According to r²SCAN with semicore states, a Ga atom (bonded to 4 O at 1.82 to 1.89 Å) in amorphous oxide of Ga and Zn in the atomic ratio 1:5 (no defects, quench #4) (remark: such values missed their lab check; a learned potential made the glass) has a quadrupole coupling C_Q of ⁷¹Ga of 19.9 MHz. At the RPBE//r²SCAN+rVV10 level, the reaction O(surface) + 2 HF(g) → 2 F(surface) + H2O(g) on initially clean hexagonal La2O3(0001) slab in which 3.3 O nm⁻² have each been replaced by 2 F (1.20 nm^2 surface supercell) (remark: not checked against measurements; a rebuilt layer, which a real surface needn't reach) shows a mean reaction energy (from zero up to this coverage) of -2.99 eV and a mean reaction energy (from 1.7 per nm² up to this coverage) of -3.86 eV.